Computed values

r²SCAN predicts that CaTlSn₄ intermetallic (Immm, no. 71) has a calculated band gap of 0.00 eV.
vdW-DF3-opt2 predicts that Au2PSe (R-3m) has a DOS within ~0.2 eV of E_F of 0.477 states/eV per atom and a mean magnitude of the group velocity on the Fermi surface of 7.977 10⁵ m/s.
HSE06 predicts that HfGeO₄ (C2/m, no. 12) (on the lattice of TiGeO4) has a calculated band gap of 5.53 eV.
MACE-MPA-0 (machine-learned potential) predicts that Ca3NiVO6 (R-3c) (remark: without LO-TO splitting) has an ω_max(Γ) of 660 cm-1.